Computed values

1. the gas-phase reaction CoI(CO)4 → Co(CO)4 + I: a collision-limit estimate on PBE0-D3(BJ) (remark: not checked against measurements) upper-limit estimate of log10(k_∞ / s⁻¹) at T = 200 °C 0.6, upper-limit estimate of log10(k_∞ / s⁻¹) at T = 300 °C 3.5, upper-limit estimate of log10(k_∞ / s⁻¹) at T = 400 °C 5.5
2. gas-phase reaction TiCp(NEt2)3 → TiCp(NEt2)2 + NEt2: a collision-limit estimate on PBE0-D3(BJ) (remark: not checked against measurements) upper-limit estimate of log10(k_∞ / s⁻¹) at T = 200 °C -5.1, upper-limit estimate of log10(k_∞ / s⁻¹) at T = 300 °C -0.5, upper-limit estimate of log10(k_∞ / s⁻¹) at T = 400 °C 2.7